Cu2CdGeSe4 (No. 42) by r2SCAN → V/N 23.1 Å3/atom
V5Au (P2/m) by PET-OMAD-S (machine-learned potential) → V/N 13.5 Å3/atom
YbCd2 (No. 194) by PBEsol → V/N 23.4 Å3/atom
Sc6CuTe2 (P-62m) by rMS-RPBEl → V/N 22.4 Å3/atom